formula	system	functional	remark	shorter of the two reacting Ru-O distances at the TS [Å]	longer forming-or-breaking Ru-O distance at the TS [Å]
bare (0001) face of ruthenium	reaction RuO4 → RuO3* + O* at a full inhibitor layer of butyl(dimethylamino)dimethylsilane (bound by SiMe2(nBu)(NMe2) → SiC8H20N* + ½ H2; 1.9 per nm²), less one molecule per cell,, 1.57 nm² supercell	r2SCAN+rVV10	an unconfirmed saddle	2.04	2.32